Simulation summary

AgSc₃N in Imma, No. 74 was studied in r²SCAN, where its mean Bader basin volume (Sc) equals 11.8 Å³, its mean Bader basin volume (Ag) equals 35.6 Å³ and its mean Bader basin volume (N) equals 14.8 Å³.